Calculated properties

When SnSi5C6 (P1) is calculated with DFT-r2SCAN, the calculated band gap is 0.59 eV. When LiSi (P3m1) is calculated with HSE06+D3(BJ), the calculated band gap is 0.00 eV. We ran DFT-HSE06 on Zn2PtNiSr4N2 (I4/mmm) and found that its calculated band gap is 0.00 eV. We ran DFT-PBEsol on MgGa2S3Se (P1) and found that its calculated band gap is 2.44 eV. As measured, unstrained HgS (red HgS, P3121) has a band gap of 2.1 eV. We ran DD-r²SCANH on cinnabar (HgS) (P3221) (+3% biaxial strain in the (0001) plane) and found that its calculated band gap is 2.63 eV. We ran MS-B86bl on CrN (P-6m2) and found that its calculated band gap is 0.00 eV. When Y4Te3SeS3 (C2) is calculated with DD-RSH-CAM, the calculated band gap is 2.33 eV. When CaBiO3 (R3) (at 15 GPa) is calculated with HISS, the calculated band gap is 4.02 eV.